At the PBE+D3(BJ) level, a nanosheet of bismuth selenide (two layers, parallel, Se over Se) shows a theoretical minimum direct band gap of 0.765 eV.

At the PBEsol level, Sn₂Ge₂SeSTe₂ (space group P4mm) (2 + 2 superlattice) shows a theoretical energy gap of 0.0 eV.

At the PET-OMat-S (machine-learned potential) level, GaInSb₂ (space group P3m1) (3 + 3 superlattice) shows an atomic volume of 33 Å³/atom.

According to PBE, GaNb₆Sb (space group Pm3̄) (1 + 1 superlattice) has an atomic volume of 18 Å³/atom.

At the MS2 level, Ta₂LaCeSe₂ (space group P4mm) shows a density of electronic states g(E) within roughly 0.4 eV on either side of the Fermi level of 1.329 states/eV per atom.

At the PBE level, In2Al2PAs3 (space group R3m) shows a ρ of 4.365 g/cm³, an average nearest-neighbor distance ⟨dNN⟩ of 2.511 angstrom, a cell length a of 4.164 angstrom, a c of 40.99 angstrom and an Al–neighbour distance averaged over the 4 closest atoms of 2.499 angstrom.

According to r2SCAN, Cu₂Au (space group P3̄m1) has an E_form of 0.1 eV/atom.

At the LDA level, SnZrSe₄ (space group P2/m) (remark: doubtful) shows a density of electronic states g(E) within roughly 0.4 eV on either side of the Fermi level of 0.277 states/eV per atom.

At the PBE level, InCuAu₂ (space group Pmmm) shows an E_form of -0.1 eV/atom.

According to PBEsol, Nb3AsP2 (space group Imm2) (remark: doubtful: it includes the strain energy of another functional's geometry) has an E_form of -1.0 eV/atom.

According to r2SCAN, FeB-type titanium monosilicide (space group Pnma) has a density of electronic states g(E) within roughly 0.4 eV on either side of the Fermi level of 0.372 states/eV per atom.

At the HSE06 level, a nanosheet of Cd₂PCl (two layers, parallel, Cd over Cd) (remark: doubtful) shows an electron affinity (EA) of 4.6 eV.

According to LDA, InYAg₂Te₄ (space group P222₁) (2 + 2 superlattice) has an atomic volume of 33 Å³/atom.

According to PET-OMat-S (machine-learned potential), niobium tetratelluride (space group P4/mcc) has an E_form of -0.3 eV/atom.

At the LDA level, ScHfN₂ (space group P4/mmm) (1 + 1 superlattice) shows a ρ of 9.527 g/cm³, an average nearest-neighbor distance ⟨dNN⟩ of 2.220 angstrom, a cell length a of 3.142 angstrom, a c of 4.439 angstrom, a Sc–neighbour distance averaged over the 6 closest atoms of 2.221 angstrom and a Hf–neighbour distance averaged over the 6 closest atoms of 2.221 angstrom.

At the HSE06@PBE level, SiGeC6 (space group P-4m2) (1 + 1 superlattice) shows a theoretical energy gap of 2.3 eV.